With ωB97M-V//ωB97X-D3(BJ), we obtain for gaseous MnBr(CO)2 (name: bromodicarbonylmanganese) a change in the cation's energy on relaxing from the neutral's geometry of -0.55 eV.
Calculations on H_i in a-In-Ga-Zn-O (In:Ga:Zn = 1:1:4) with HISS (remark: a learned potential made the glass; not checked against measurements; only 11 of 24 sites gave a value; in r2SCAN it would probably ionise first at some sites; a larger cell would probably lower r2SCAN's barrier at most sites) yield a standard deviation over sites of the lowest single-hop barrier (charge -1, from H on metal to a hydroxyl) of 0.28 eV.
With DFT-LDA, we obtain for wurtzite Al0.67Sc0.33N with Mg on 4.17% of the cation sites and Si on 4.17% of the cation sites (stress-free, one quasi-random Al28Sc16Si2Mg2N48 cell) a static permittivity perpendicular to c (at fixed strain) of 9.86 and a static permittivity along c (at fixed strain) of 13.71.
Calculations on an N atom (bonded to 2 C and Al, and to Ru of the surface; one of 2 alike) of intact adsorbed Al(NMe2)3 on clean RuAl(110) surface (at a coverage of 1.00/nm²) with PBEsol ΔSCF on r2SCAN+rVV10 geometries (remark: its lab check passed, but had no case like this) yield a core-level N 1s binding energy (from the Fermi level, calibrated to one measured line) of 398.77 eV.
Calculations on the gas-phase dissociative electron attachment e⁻ + SbEtCl2 → SbEtCl⁻ + Cl with ωB97M-V//ωB97X-D3(BJ) (remark: not checked against measurements) yield a thermochemical threshold energy at 0 K of 2.02 eV.
Calculations on CH2C(C)CH2* dissociation to CH2C(C)CH* + H* at the (0001) surface of ruthenium with optB88-vdW//rev-vdW-DF2 (remark: not checked against measurements) yield a reaction energy (each species adsorbed separately) of 0.21 eV.
Calculations on HBr on H-terminated Si(110), all top-layer Si dangling bonds capped by H (associative (non-dissociative) adsorption at 0.80 nm⁻²) with ωB97M-V//r2SCAN+rVV10 (remark: not checked against measurements) yield an adsorption energy (negative if bound) of -0.15 eV.
With DFT-LDA, we obtain for wurtzite Al0.75Sc0.25N containing 8.33 at.% boron relative to total cations (0 GPa, Al32Sc12B4N48 quasirandom supercell, single configuration, one polar domain) (remark: not checked against measurements) a piezoelectric constant e33 of 2.52 C/m², a piezoelectric constant e31 of -0.61 C/m², a piezoelectric constant e15 of -0.27 C/m² and a piezoelectric constant e31,f of a clamped film of -2.03 C/m².